At the DFT-HSE06 level, a neutral Ti vacancy (site 2 of 2) in Ti3Ni4As4 [I-42m] (33-atom cell) (remark: doubtful: a missing or small moment may come from starting with too little spin, or none) shows a theoretical widest gap near the Fermi level of 0.267 eV and a theoretical gap between filled and empty levels of 0.000 eV.
At the SevenNet-0 (machine-learned potential) level, Pt3SrSi2 [#194] shows a formation energy of -0.9 eV/atom.